Relaxed structures from a DFT study of these cases:
- a 2-atom Mg cluster on Ru(0001)
- a single Mg adatom on Ru(0001)
- a 3-atom Mg cluster on Ru(0001)
- a 4-atom Mg cluster on Ru(0001)
- a 5-atom Mg cluster on Ru(0001)
- a 6-atom Mg cluster on Ru(0001)

They can include metastable forms and reference structures, such as a clean host or a free molecule. Learned potentials proposed many of the starting structures, and made any amorphous part.

A slab (MgRu64), relaxed in r2SCAN+rVV10 with the first 32 atoms held:
65
Lattice="10.7864 0 0 5.3932 9.3413 0 0 0 24.9" pbc="T T F"
Ru 0 0 2
Ru 2.697 0 2
Ru 5.393 0 2
Ru 8.09 0 2
Ru 1.348 2.335 2
Ru 4.045 2.335 2
Ru 6.742 2.335 2
Ru 9.438 2.335 2
Ru 2.697 4.671 2
Ru 5.393 4.671 2
Ru 8.09 4.671 2
Ru 10.786 4.671 2
Ru 4.045 7.006 2
Ru 6.742 7.006 2
Ru 9.438 7.006 2
Ru 12.135 7.006 2
Ru 2.697 1.557 4.127
Ru 5.393 1.557 4.127
Ru 8.09 1.557 4.127
Ru 10.786 1.557 4.127
Ru 4.045 3.892 4.127
Ru 6.742 3.892 4.127
Ru 9.438 3.892 4.127
Ru 12.135 3.892 4.127
Ru 5.393 6.228 4.127
Ru 8.09 6.228 4.127
Ru 10.786 6.228 4.127
Ru 13.483 6.228 4.127
Ru 6.742 8.563 4.127
Ru 9.438 8.563 4.127
Ru 12.135 8.563 4.127
Ru 14.831 8.563 4.127
Ru 0.009 0.003 6.238
Ru 8.085 0.003 6.238
Ru 1.35 2.337 6.249
Ru 6.744 2.337 6.249
Ru 9.44 2.337 6.248
Ru 2.701 4.665 6.238
Ru 5.393 4.665 6.238
Ru 8.092 4.672 6.248
Ru 10.788 4.672 6.248
Ru 6.748 7.013 6.238
Ru 9.44 7.007 6.249
Ru 12.132 7.013 6.238
Ru 2.702 0.003 6.261
Ru 5.392 0.003 6.261
Ru 4.047 2.333 6.261
Ru 4.047 7.007 6.257
Ru 2.695 1.56 8.311
Ru 5.398 1.56 8.311
Ru 8.093 1.551 8.307
Ru 10.786 1.551 8.307
Ru 4.046 3.9 8.315
Ru 6.738 3.898 8.307
Ru 9.44 3.893 8.302
Ru 12.142 3.899 8.307
Ru 5.444 6.2 8.309
Ru 8.084 6.231 8.307
Ru 10.795 6.23 8.307
Ru 13.435 6.2 8.309
Ru 6.737 8.561 8.315
Ru 9.44 8.56 8.311
Ru 12.142 8.561 8.315
Ru 14.833 8.621 8.309
Mg 4.047 7.008 10.431

A slab (MgRu64), relaxed in r2SCAN+rVV10 with the first 32 atoms held:
65
Lattice="10.7864 0 0 5.3932 9.3413 0 0 0 24.9" pbc="T T F"
Ru 0 0 2
Ru 2.697 0 2
Ru 5.393 0 2
Ru 8.09 0 2
Ru 1.348 2.335 2
Ru 4.045 2.335 2
Ru 6.742 2.335 2
Ru 9.438 2.335 2
Ru 2.697 4.671 2
Ru 5.393 4.671 2
Ru 8.09 4.671 2
Ru 10.786 4.671 2
Ru 4.045 7.006 2
Ru 6.742 7.006 2
Ru 9.438 7.006 2
Ru 12.135 7.006 2
Ru 2.697 1.557 4.127
Ru 5.393 1.557 4.127
Ru 8.09 1.557 4.127
Ru 10.786 1.557 4.127
Ru 4.045 3.892 4.127
Ru 6.742 3.892 4.127
Ru 9.438 3.892 4.127
Ru 12.135 3.892 4.127
Ru 5.393 6.228 4.127
Ru 8.09 6.228 4.127
Ru 10.786 6.228 4.127
Ru 13.483 6.228 4.127
Ru 6.742 8.563 4.127
Ru 9.438 8.563 4.127
Ru 12.135 8.563 4.127
Ru 14.831 8.563 4.127
Ru 2.702 -0.001 6.25
Ru 8.089 -0.001 6.25
Ru 1.352 2.336 6.242
Ru 4.05 2.335 6.25
Ru 6.74 2.335 6.25
Ru 9.439 2.336 6.242
Ru 2.705 4.676 6.237
Ru 8.086 4.676 6.237
Ru 10.789 4.673 6.242
Ru 9.44 7.011 6.25
Ru 12.137 7.011 6.25
Ru 5.395 9.336 6.237
Ru 5.395 0.001 6.25
Ru 5.395 4.674 6.256
Ru 4.049 7.006 6.256
Ru 6.742 7.006 6.256
Ru 10.788 1.507 8.311
Ru 2.688 1.565 8.315
Ru 5.395 1.559 8.308
Ru 8.102 1.564 8.315
Ru 4.043 3.89 8.307
Ru 6.747 3.89 8.307
Ru 9.395 3.919 8.311
Ru 12.181 3.919 8.311
Ru 5.395 6.229 8.311
Ru 8.095 6.227 8.307
Ru 10.789 6.216 8.315
Ru 13.48 6.227 8.307
Ru 6.744 8.568 8.307
Ru 9.439 8.563 8.308
Ru 12.137 8.564 8.308
Ru 14.832 8.569 8.307
Mg 10.787 3.114 10.444

A slab (MgRu64), relaxed in RPBE with the first 32 atoms held:
65
Lattice="10.9376 0 0 5.4688 9.4723 0 0 0 25.2491" pbc="T T F"
Ru 0 0 2.028
Ru 2.735 0 2.028
Ru 5.469 0 2.028
Ru 8.203 0 2.028
Ru 1.367 2.368 2.028
Ru 4.102 2.368 2.028
Ru 6.837 2.368 2.028
Ru 9.57 2.368 2.028
Ru 2.735 4.737 2.028
Ru 5.469 4.737 2.028
Ru 8.203 4.737 2.028
Ru 10.937 4.737 2.028
Ru 4.102 7.104 2.028
Ru 6.836 7.104 2.028
Ru 9.57 7.104 2.028
Ru 12.305 7.104 2.028
Ru 2.735 1.579 4.185
Ru 5.469 1.579 4.185
Ru 8.203 1.579 4.185
Ru 10.937 1.579 4.185
Ru 4.102 3.947 4.185
Ru 6.836 3.947 4.185
Ru 9.57 3.947 4.185
Ru 12.305 3.947 4.185
Ru 5.469 6.315 4.185
Ru 8.203 6.315 4.185
Ru 10.937 6.315 4.185
Ru 13.672 6.315 4.185
Ru 6.837 8.683 4.185
Ru 9.57 8.683 4.185
Ru 12.305 8.683 4.185
Ru 15.039 8.683 4.185
Ru 0.006 0.001 6.325
Ru 2.736 0.001 6.348
Ru 5.465 0.001 6.348
Ru 8.195 0.002 6.326
Ru 1.367 2.368 6.336
Ru 4.101 2.364 6.348
Ru 6.835 2.368 6.336
Ru 9.57 2.368 6.335
Ru 2.736 4.729 6.325
Ru 5.466 4.729 6.325
Ru 8.203 4.736 6.335
Ru 10.936 4.735 6.335
Ru 4.101 7.104 6.342
Ru 6.84 7.109 6.325
Ru 9.569 7.104 6.336
Ru 12.299 7.109 6.326
Ru 2.73 1.581 8.424
Ru 5.472 1.581 8.424
Ru 8.205 1.571 8.42
Ru 10.935 1.571 8.42
Ru 9.57 3.946 8.415
Ru 4.101 3.951 8.428
Ru 6.83 3.952 8.42
Ru 12.309 3.952 8.42
Ru 5.517 6.286 8.423
Ru 8.195 6.316 8.42
Ru 10.944 6.316 8.42
Ru 13.623 6.286 8.423
Ru 6.832 8.681 8.428
Ru 9.57 8.678 8.424
Ru 12.308 8.68 8.428
Ru 15.039 8.739 8.423
Mg 4.101 7.104 10.589

A slab (MgRu64), relaxed in PBEsol with the first 32 atoms held:
65
Lattice="10.7644 0 0 5.3822 9.3222 0 0 0 24.8492" pbc="T T F"
Ru 0 0 1.996
Ru 2.692 0 1.996
Ru 5.382 0 1.996
Ru 8.073 0 1.996
Ru 1.345 2.33 1.996
Ru 4.037 2.33 1.996
Ru 6.728 2.33 1.996
Ru 9.419 2.33 1.996
Ru 2.692 4.662 1.996
Ru 5.382 4.662 1.996
Ru 8.073 4.662 1.996
Ru 10.764 4.662 1.996
Ru 4.037 6.992 1.996
Ru 6.728 6.992 1.996
Ru 9.419 6.992 1.996
Ru 12.11 6.992 1.996
Ru 2.692 1.554 4.119
Ru 5.382 1.554 4.119
Ru 8.073 1.554 4.119
Ru 10.764 1.554 4.119
Ru 4.037 3.884 4.119
Ru 6.728 3.884 4.119
Ru 9.419 3.884 4.119
Ru 12.11 3.884 4.119
Ru 5.382 6.215 4.119
Ru 8.073 6.215 4.119
Ru 10.764 6.215 4.119
Ru 13.456 6.215 4.119
Ru 6.728 8.546 4.119
Ru 9.419 8.546 4.119
Ru 12.11 8.546 4.119
Ru 14.801 8.546 4.119
Ru 0.009 0.003 6.225
Ru 2.696 0.003 6.248
Ru 5.381 0.003 6.248
Ru 8.068 0.003 6.225
Ru 1.348 2.332 6.237
Ru 4.039 2.328 6.248
Ru 6.73 2.332 6.237
Ru 9.421 2.333 6.236
Ru 2.695 4.655 6.225
Ru 5.382 4.656 6.225
Ru 8.076 4.662 6.236
Ru 10.766 4.662 6.236
Ru 4.039 6.993 6.245
Ru 6.734 6.998 6.225
Ru 9.421 6.993 6.237
Ru 12.107 6.998 6.225
Ru 8.077 1.548 8.293
Ru 10.764 1.548 8.292
Ru 2.689 1.557 8.296
Ru 5.387 1.557 8.296
Ru 4.038 3.892 8.3
Ru 6.724 3.89 8.292
Ru 9.421 3.885 8.287
Ru 12.117 3.891 8.292
Ru 5.433 6.188 8.294
Ru 8.068 6.218 8.293
Ru 10.773 6.218 8.293
Ru 13.408 6.188 8.294
Ru 6.724 8.543 8.3
Ru 9.42 8.543 8.296
Ru 12.117 8.543 8.3
Ru 14.803 8.603 8.294
Mg 4.039 6.994 10.412

A slab (Mg2Ru64), relaxed in r2SCAN+rVV10 with the first 32 atoms held:
66
Lattice="10.7864 0 0 5.3932 9.3413 0 0 0 24.9" pbc="T T F"
Ru 0 0 2
Ru 2.697 0 2
Ru 5.393 0 2
Ru 8.09 0 2
Ru 1.348 2.335 2
Ru 4.045 2.335 2
Ru 6.742 2.335 2
Ru 9.438 2.335 2
Ru 2.697 4.671 2
Ru 5.393 4.671 2
Ru 8.09 4.671 2
Ru 10.786 4.671 2
Ru 4.045 7.006 2
Ru 6.742 7.006 2
Ru 9.438 7.006 2
Ru 12.135 7.006 2
Ru 2.697 1.557 4.127
Ru 5.393 1.557 4.127
Ru 8.09 1.557 4.127
Ru 10.786 1.557 4.127
Ru 4.045 3.892 4.127
Ru 6.742 3.892 4.127
Ru 9.438 3.892 4.127
Ru 12.135 3.892 4.127
Ru 5.393 6.228 4.127
Ru 8.09 6.228 4.127
Ru 10.786 6.228 4.127
Ru 13.483 6.228 4.127
Ru 6.742 8.563 4.127
Ru 9.438 8.563 4.127
Ru 12.135 8.563 4.127
Ru 14.831 8.563 4.127
Ru 5.391 -0.001 6.24
Ru 8.096 0 6.241
Ru 4.042 2.337 6.235
Ru 6.744 2.336 6.239
Ru 9.445 2.337 6.235
Ru 5.396 4.676 6.248
Ru 8.091 4.676 6.248
Ru 10.794 4.667 6.244
Ru 13.48 4.667 6.245
Ru 4.055 7.013 6.236
Ru 9.432 7.013 6.236
Ru 0.007 0.002 6.263
Ru 2.694 0.002 6.263
Ru 1.351 2.334 6.259
Ru 6.743 7.007 6.25
Ru 12.137 7.008 6.254
Ru 2.705 1.556 8.307
Ru 5.353 1.588 8.3
Ru 8.133 1.589 8.301
Ru 10.781 1.557 8.307
Ru 4.046 3.897 8.302
Ru 6.744 3.873 8.313
Ru 9.44 3.897 8.302
Ru 12.136 3.902 8.316
Ru 5.386 6.231 8.309
Ru 8.1 6.231 8.309
Ru 10.729 6.196 8.301
Ru 13.544 6.195 8.301
Ru 6.743 8.557 8.309
Ru 9.437 8.56 8.316
Ru 14.836 8.56 8.316
Ru 12.136 8.568 8.36
Mg 12.133 6.887 10.439
Mg 6.744 0.897 10.455

A slab (Mg2Ru64), relaxed in r2SCAN+rVV10 with the first 32 atoms held:
66
Lattice="10.7864 0 0 5.3932 9.3413 0 0 0 24.9" pbc="T T F"
Ru 0 0 2
Ru 2.697 0 2
Ru 5.393 0 2
Ru 8.09 0 2
Ru 1.348 2.335 2
Ru 4.045 2.335 2
Ru 6.742 2.335 2
Ru 9.438 2.335 2
Ru 2.697 4.671 2
Ru 5.393 4.671 2
Ru 8.09 4.671 2
Ru 10.786 4.671 2
Ru 4.045 7.006 2
Ru 6.742 7.006 2
Ru 9.438 7.006 2
Ru 12.135 7.006 2
Ru 2.697 1.557 4.127
Ru 5.393 1.557 4.127
Ru 8.09 1.557 4.127
Ru 10.786 1.557 4.127
Ru 4.045 3.892 4.127
Ru 6.742 3.892 4.127
Ru 9.438 3.892 4.127
Ru 12.135 3.892 4.127
Ru 5.393 6.228 4.127
Ru 8.09 6.228 4.127
Ru 10.786 6.228 4.127
Ru 13.483 6.228 4.127
Ru 6.742 8.563 4.127
Ru 9.438 8.563 4.127
Ru 12.135 8.563 4.127
Ru 14.831 8.563 4.127
Ru 5.396 0.001 6.225
Ru 8.091 0.001 6.247
Ru 10.78 0.012 6.229
Ru 5.404 4.671 6.233
Ru 13.472 4.674 6.229
Ru 6.748 7 6.233
Ru 12.136 7.009 6.248
Ru 14.831 7.009 6.243
Ru 2.701 0.002 6.252
Ru 1.349 2.337 6.25
Ru 4.048 2.334 6.252
Ru 6.748 2.343 6.257
Ru 9.441 2.339 6.26
Ru 8.096 4.67 6.263
Ru 10.787 4.671 6.26
Ru 9.438 7.001 6.257
Ru 5.45 1.523 8.313
Ru 10.791 1.55 8.313
Ru 8.089 1.551 8.31
Ru 6.732 3.892 8.319
Ru 9.442 3.892 8.312
Ru 12.145 3.895 8.313
Ru 4.043 3.97 8.285
Ru 5.401 6.225 8.3
Ru 8.088 6.239 8.319
Ru 10.792 6.234 8.31
Ru 13.484 6.219 8.302
Ru 6.675 8.529 8.286
Ru 9.497 8.534 8.312
Ru 12.123 8.572 8.306
Ru 14.841 8.569 8.302
Ru 2.675 1.571 8.369
Mg 4.134 2.572 10.449
Mg 7.933 9.148 10.449

A slab (Mg2Ru64), relaxed in r2SCAN+rVV10 with the first 32 atoms held:
66
Lattice="10.7864 0 0 5.3932 9.3413 0 0 0 24.9" pbc="T T F"
Ru 0 0 2
Ru 2.697 0 2
Ru 5.393 0 2
Ru 8.09 0 2
Ru 1.348 2.335 2
Ru 4.045 2.335 2
Ru 6.742 2.335 2
Ru 9.438 2.335 2
Ru 2.697 4.671 2
Ru 5.393 4.671 2
Ru 8.09 4.671 2
Ru 10.786 4.671 2
Ru 4.045 7.006 2
Ru 6.742 7.006 2
Ru 9.438 7.006 2
Ru 12.135 7.006 2
Ru 2.697 1.557 4.127
Ru 5.393 1.557 4.127
Ru 8.09 1.557 4.127
Ru 10.786 1.557 4.127
Ru 4.045 3.892 4.127
Ru 6.742 3.892 4.127
Ru 9.438 3.892 4.127
Ru 12.135 3.892 4.127
Ru 5.393 6.228 4.127
Ru 8.09 6.228 4.127
Ru 10.786 6.228 4.127
Ru 13.483 6.228 4.127
Ru 6.742 8.563 4.127
Ru 9.438 8.563 4.127
Ru 12.135 8.563 4.127
Ru 14.831 8.563 4.127
Ru 2.688 -0.001 6.234
Ru 5.406 0.002 6.23
Ru 1.343 2.328 6.235
Ru 4.047 2.337 6.244
Ru 6.741 2.337 6.247
Ru 2.706 4.681 6.229
Ru 5.395 4.671 6.247
Ru 8.089 4.671 6.225
Ru 9.44 2.327 6.256
Ru 10.785 4.671 6.251
Ru 6.736 7.012 6.258
Ru 9.438 7.004 6.253
Ru 12.134 7.006 6.251
Ru 14.831 7.009 6.261
Ru 13.485 9.339 6.261
Ru 16.176 9.339 6.264
Ru 5.393 1.546 8.302
Ru 2.689 1.553 8.301
Ru 8.084 1.562 8.309
Ru 10.79 1.567 8.32
Ru 4.035 3.897 8.301
Ru 6.757 3.901 8.305
Ru 9.372 3.861 8.31
Ru 12.21 3.86 8.287
Ru 5.397 6.22 8.31
Ru 8.034 6.192 8.315
Ru 13.48 6.221 8.312
Ru 6.753 8.562 8.319
Ru 9.443 8.639 8.286
Ru 12.126 8.562 8.314
Ru 14.829 8.563 8.312
Ru 10.812 6.235 8.37
Mg 10.915 4.417 10.443
Mg 9.369 7.24 10.444

A slab (Mg2Ru64), relaxed in r2SCAN+rVV10 with the first 32 atoms held:
66
Lattice="10.7864 0 0 5.3932 9.3413 0 0 0 24.9" pbc="T T F"
Ru 0 0 2
Ru 2.697 0 2
Ru 5.393 0 2
Ru 8.09 0 2
Ru 1.348 2.335 2
Ru 4.045 2.335 2
Ru 6.742 2.335 2
Ru 9.438 2.335 2
Ru 2.697 4.671 2
Ru 5.393 4.671 2
Ru 8.09 4.671 2
Ru 10.786 4.671 2
Ru 4.045 7.006 2
Ru 6.742 7.006 2
Ru 9.438 7.006 2
Ru 12.135 7.006 2
Ru 2.697 1.557 4.127
Ru 5.393 1.557 4.127
Ru 8.09 1.557 4.127
Ru 10.786 1.557 4.127
Ru 4.045 3.892 4.127
Ru 6.742 3.892 4.127
Ru 9.438 3.892 4.127
Ru 12.135 3.892 4.127
Ru 5.393 6.228 4.127
Ru 8.09 6.228 4.127
Ru 10.786 6.228 4.127
Ru 13.483 6.228 4.127
Ru 6.742 8.563 4.127
Ru 9.438 8.563 4.127
Ru 12.135 8.563 4.127
Ru 14.831 8.563 4.127
Ru 2.695 0 6.237
Ru 1.355 2.337 6.248
Ru 4.039 2.338 6.242
Ru 6.749 2.343 6.231
Ru 9.432 2.344 6.232
Ru 6.74 7.002 6.243
Ru 9.44 7.001 6.239
Ru 5.394 9.335 6.24
Ru 10.787 9.337 6.241
Ru 13.483 9.338 6.248
Ru 5.394 4.671 6.257
Ru 8.09 4.674 6.253
Ru 10.787 4.669 6.258
Ru 13.483 4.677 6.254
Ru 12.139 7.004 6.252
Ru 14.827 7.004 6.252
Ru 5.448 1.593 8.285
Ru 8.09 1.553 8.298
Ru 10.729 1.581 8.285
Ru 4.047 3.893 8.314
Ru 6.736 3.89 8.303
Ru 9.443 3.891 8.304
Ru 12.137 3.892 8.318
Ru 5.391 6.23 8.306
Ru 8.09 6.242 8.301
Ru 10.791 6.228 8.306
Ru 13.481 6.227 8.312
Ru 6.736 8.524 8.316
Ru 9.438 8.51 8.309
Ru 12.121 8.572 8.32
Ru 14.843 8.573 8.317
Ru 2.707 1.581 8.37
Mg 4.33 0.772 10.464
Mg 1.137 0.916 10.47

A slab (Mg2Ru64), relaxed in r2SCAN+rVV10 with the first 32 atoms held:
66
Lattice="10.7864 0 0 5.3932 9.3413 0 0 0 24.9" pbc="T T F"
Ru 0 0 2
Ru 2.697 0 2
Ru 5.393 0 2
Ru 8.09 0 2
Ru 1.348 2.335 2
Ru 4.045 2.335 2
Ru 6.742 2.335 2
Ru 9.438 2.335 2
Ru 2.697 4.671 2
Ru 5.393 4.671 2
Ru 8.09 4.671 2
Ru 10.786 4.671 2
Ru 4.045 7.006 2
Ru 6.742 7.006 2
Ru 9.438 7.006 2
Ru 12.135 7.006 2
Ru 2.697 1.557 4.127
Ru 5.393 1.557 4.127
Ru 8.09 1.557 4.127
Ru 10.786 1.557 4.127
Ru 4.045 3.892 4.127
Ru 6.742 3.892 4.127
Ru 9.438 3.892 4.127
Ru 12.135 3.892 4.127
Ru 5.393 6.228 4.127
Ru 8.09 6.228 4.127
Ru 10.786 6.228 4.127
Ru 13.483 6.228 4.127
Ru 6.742 8.563 4.127
Ru 9.438 8.563 4.127
Ru 12.135 8.563 4.127
Ru 14.831 8.563 4.127
Ru 5.388 0.004 6.244
Ru 8.094 0.002 6.241
Ru 4.046 2.329 6.246
Ru 6.741 2.336 6.237
Ru 9.443 2.336 6.239
Ru 5.398 4.673 6.241
Ru 8.093 4.675 6.241
Ru 13.473 4.672 6.232
Ru 4.048 7.008 6.248
Ru 12.131 6.997 6.232
Ru 1.35 2.335 6.257
Ru 10.784 4.669 6.253
Ru 6.742 7.011 6.253
Ru 9.438 7.006 6.257
Ru 5.397 9.339 6.252
Ru 8.084 9.338 6.254
Ru 2.698 1.556 8.317
Ru 8.136 1.581 8.31
Ru 10.788 1.554 8.306
Ru 3.992 3.928 8.286
Ru 6.78 3.918 8.314
Ru 9.425 3.884 8.301
Ru 12.139 3.888 8.303
Ru 5.391 6.212 8.319
Ru 8.087 6.229 8.306
Ru 10.786 6.235 8.303
Ru 13.488 6.229 8.297
Ru 12.133 8.498 8.285
Ru 6.74 8.564 8.312
Ru 9.44 8.562 8.315
Ru 14.817 8.569 8.32
Ru 5.371 1.542 8.369
Mg 6.851 0.543 10.46
Mg 5.208 3.276 10.466

A slab (Mg2Ru64), relaxed in RPBE with the first 32 atoms held:
66
Lattice="10.9376 0 0 5.4688 9.4723 0 0 0 25.2491" pbc="T T F"
Ru 0 0 2.028
Ru 2.735 0 2.028
Ru 5.469 0 2.028
Ru 8.203 0 2.028
Ru 1.367 2.368 2.028
Ru 4.102 2.368 2.028
Ru 6.837 2.368 2.028
Ru 9.57 2.368 2.028
Ru 2.735 4.737 2.028
Ru 5.469 4.737 2.028
Ru 8.203 4.737 2.028
Ru 10.937 4.737 2.028
Ru 4.102 7.104 2.028
Ru 6.836 7.104 2.028
Ru 9.57 7.104 2.028
Ru 12.305 7.104 2.028
Ru 2.735 1.579 4.185
Ru 5.469 1.579 4.185
Ru 8.203 1.579 4.185
Ru 10.937 1.579 4.185
Ru 4.102 3.947 4.185
Ru 6.836 3.947 4.185
Ru 9.57 3.947 4.185
Ru 12.305 3.947 4.185
Ru 5.469 6.315 4.185
Ru 8.203 6.315 4.185
Ru 10.937 6.315 4.185
Ru 13.672 6.315 4.185
Ru 6.837 8.683 4.185
Ru 9.57 8.683 4.185
Ru 12.305 8.683 4.185
Ru 15.039 8.683 4.185
Ru 0.003 0 6.349
Ru 2.73 0 6.349
Ru 1.367 2.366 6.346
Ru 4.096 2.368 6.324
Ru 6.835 2.368 6.325
Ru 9.575 2.368 6.324
Ru 5.47 4.74 6.334
Ru 8.201 4.74 6.334
Ru 10.942 4.73 6.332
Ru 13.666 4.73 6.332
Ru 4.109 7.109 6.323
Ru 6.835 7.103 6.337
Ru 9.562 7.109 6.324
Ru 12.304 7.104 6.34
Ru 10.933 9.471 6.326
Ru 13.676 9.471 6.326
Ru 2.741 1.577 8.419
Ru 5.429 1.608 8.416
Ru 8.242 1.608 8.416
Ru 10.93 1.577 8.419
Ru 6.836 3.928 8.425
Ru 4.101 3.951 8.414
Ru 9.569 3.951 8.414
Ru 12.305 3.953 8.429
Ru 5.458 6.317 8.421
Ru 8.213 6.317 8.421
Ru 10.879 6.282 8.416
Ru 13.73 6.283 8.416
Ru 6.835 8.676 8.422
Ru 9.566 8.679 8.429
Ru 15.043 8.679 8.429
Ru 12.304 8.684 8.467
Mg 6.836 0.874 10.617
Mg 12.304 7.006 10.602

A slab (Mg2Ru64), relaxed in PBEsol with the first 32 atoms held:
66
Lattice="10.7644 0 0 5.3822 9.3222 0 0 0 24.8492" pbc="T T F"
Ru 0 0 1.996
Ru 2.692 0 1.996
Ru 5.382 0 1.996
Ru 8.073 0 1.996
Ru 1.345 2.33 1.996
Ru 4.037 2.33 1.996
Ru 6.728 2.33 1.996
Ru 9.419 2.33 1.996
Ru 2.692 4.662 1.996
Ru 5.382 4.662 1.996
Ru 8.073 4.662 1.996
Ru 10.764 4.662 1.996
Ru 4.037 6.992 1.996
Ru 6.728 6.992 1.996
Ru 9.419 6.992 1.996
Ru 12.11 6.992 1.996
Ru 2.692 1.554 4.119
Ru 5.382 1.554 4.119
Ru 8.073 1.554 4.119
Ru 10.764 1.554 4.119
Ru 4.037 3.884 4.119
Ru 6.728 3.884 4.119
Ru 9.419 3.884 4.119
Ru 12.11 3.884 4.119
Ru 5.382 6.215 4.119
Ru 8.073 6.215 4.119
Ru 10.764 6.215 4.119
Ru 13.456 6.215 4.119
Ru 6.728 8.546 4.119
Ru 9.419 8.546 4.119
Ru 12.11 8.546 4.119
Ru 14.801 8.546 4.119
Ru 0.002 0 6.249
Ru 2.687 0 6.249
Ru 1.345 2.328 6.246
Ru 4.031 2.331 6.225
Ru 6.727 2.331 6.226
Ru 9.423 2.331 6.225
Ru 5.383 4.664 6.235
Ru 8.071 4.664 6.235
Ru 10.768 4.655 6.232
Ru 13.45 4.655 6.233
Ru 4.044 6.997 6.225
Ru 6.727 6.99 6.237
Ru 9.41 6.997 6.225
Ru 12.109 6.992 6.239
Ru 10.759 9.32 6.227
Ru 13.459 9.319 6.227
Ru 2.696 1.552 8.292
Ru 5.341 1.582 8.285
Ru 8.113 1.582 8.285
Ru 10.759 1.552 8.292
Ru 4.036 3.887 8.288
Ru 6.727 3.868 8.299
Ru 9.418 3.887 8.288
Ru 12.109 3.89 8.302
Ru 5.374 6.216 8.294
Ru 8.08 6.216 8.294
Ru 10.707 6.184 8.286
Ru 13.512 6.184 8.286
Ru 6.727 8.539 8.294
Ru 9.414 8.541 8.302
Ru 12.109 8.547 8.338
Ru 14.805 8.541 8.302
Mg 6.728 0.89 10.441
Mg 12.108 6.872 10.427

A slab (Mg3Ru64), relaxed in r2SCAN+rVV10 with the first 32 atoms held:
67
Lattice="10.7864 0 0 5.3932 9.3413 0 0 0 24.9" pbc="T T F"
Ru 0 0 2
Ru 2.697 0 2
Ru 5.393 0 2
Ru 8.09 0 2
Ru 1.348 2.335 2
Ru 4.045 2.335 2
Ru 6.742 2.335 2
Ru 9.438 2.335 2
Ru 2.697 4.671 2
Ru 5.393 4.671 2
Ru 8.09 4.671 2
Ru 10.786 4.671 2
Ru 4.045 7.006 2
Ru 6.742 7.006 2
Ru 9.438 7.006 2
Ru 12.135 7.006 2
Ru 2.697 1.557 4.127
Ru 5.393 1.557 4.127
Ru 8.09 1.557 4.127
Ru 10.786 1.557 4.127
Ru 4.045 3.892 4.127
Ru 6.742 3.892 4.127
Ru 9.438 3.892 4.127
Ru 12.135 3.892 4.127
Ru 5.393 6.228 4.127
Ru 8.09 6.228 4.127
Ru 10.786 6.228 4.127
Ru 13.483 6.228 4.127
Ru 6.742 8.563 4.127
Ru 9.438 8.563 4.127
Ru 12.135 8.563 4.127
Ru 14.831 8.563 4.127
Ru 0.003 0.001 6.245
Ru 1.359 2.335 6.235
Ru 9.433 2.335 6.235
Ru 2.705 4.666 6.234
Ru 8.087 4.667 6.235
Ru 10.788 4.672 6.243
Ru 4.048 7.008 6.246
Ru 6.744 7.008 6.246
Ru 9.443 7.016 6.235
Ru 12.135 7.016 6.234
Ru 2.702 0.004 6.253
Ru 5.396 0.007 6.261
Ru 8.089 0.004 6.253
Ru 4.052 2.334 6.262
Ru 6.739 2.334 6.262
Ru 5.396 4.669 6.252
Ru 2.686 1.562 8.314
Ru 5.395 1.558 8.309
Ru 8.104 1.562 8.314
Ru 10.788 1.622 8.287
Ru 4.037 3.902 8.314
Ru 6.753 3.902 8.314
Ru 9.431 3.889 8.302
Ru 12.146 3.888 8.302
Ru 5.395 6.189 8.342
Ru 8.147 6.196 8.287
Ru 10.788 6.239 8.302
Ru 13.43 6.197 8.286
Ru 6.778 8.585 8.343
Ru 9.437 8.552 8.314
Ru 12.139 8.551 8.314
Ru 14.799 8.584 8.342
Mg 10.786 0.258 10.5
Mg 6.966 6.882 10.499
Mg 14.611 6.878 10.498

A slab (Mg3Ru64), relaxed in r2SCAN+rVV10 with the first 32 atoms held:
67
Lattice="10.7864 0 0 5.3932 9.3413 0 0 0 24.9" pbc="T T F"
Ru 0 0 2
Ru 2.697 0 2
Ru 5.393 0 2
Ru 8.09 0 2
Ru 1.348 2.335 2
Ru 4.045 2.335 2
Ru 6.742 2.335 2
Ru 9.438 2.335 2
Ru 2.697 4.671 2
Ru 5.393 4.671 2
Ru 8.09 4.671 2
Ru 10.786 4.671 2
Ru 4.045 7.006 2
Ru 6.742 7.006 2
Ru 9.438 7.006 2
Ru 12.135 7.006 2
Ru 2.697 1.557 4.127
Ru 5.393 1.557 4.127
Ru 8.09 1.557 4.127
Ru 10.786 1.557 4.127
Ru 4.045 3.892 4.127
Ru 6.742 3.892 4.127
Ru 9.438 3.892 4.127
Ru 12.135 3.892 4.127
Ru 5.393 6.228 4.127
Ru 8.09 6.228 4.127
Ru 10.786 6.228 4.127
Ru 13.483 6.228 4.127
Ru 6.742 8.563 4.127
Ru 9.438 8.563 4.127
Ru 12.135 8.563 4.127
Ru 14.831 8.563 4.127
Ru 2.698 0.002 6.241
Ru 10.785 0.001 6.241
Ru 1.349 2.336 6.24
Ru 4.044 2.333 6.241
Ru 9.438 2.333 6.241
Ru 5.4 4.675 6.229
Ru 8.083 4.674 6.229
Ru 10.788 4.672 6.24
Ru 13.481 4.672 6.241
Ru 6.741 6.998 6.229
Ru 6.741 2.333 6.26
Ru 9.439 7.007 6.26
Ru 12.134 7.013 6.255
Ru 14.829 7.007 6.26
Ru 10.792 9.338 6.255
Ru 13.477 9.338 6.256
Ru 2.738 1.534 8.341
Ru 10.746 1.533 8.34
Ru 5.391 1.56 8.318
Ru 8.093 1.56 8.318
Ru 4.085 3.915 8.281
Ru 6.742 3.886 8.298
Ru 9.398 3.916 8.282
Ru 12.134 3.94 8.341
Ru 5.388 6.231 8.298
Ru 8.094 6.23 8.298
Ru 10.786 6.224 8.317
Ru 13.484 6.223 8.318
Ru 6.741 8.516 8.282
Ru 9.434 8.565 8.318
Ru 12.135 8.563 8.315
Ru 14.836 8.565 8.317
Mg 1.354 0.53 10.513
Mg 2.909 3.24 10.512
Mg 10.57 3.233 10.512
